We ran r2SCAN meta-GGA on tetragonal RbInTe2 (rubidium indium telluride) (I4/mcm) and found that its B_0 is 18 GPa.
We ran HSEsol on tetragonal AuInSe2 (gold indium selenide) (I-42m) and found that its calculated E_g^dir is 2.68 eV, its ρ_calc is 6.97 g/cm^3 and its energy above the convex hull of competing phases is -11 meV per atom.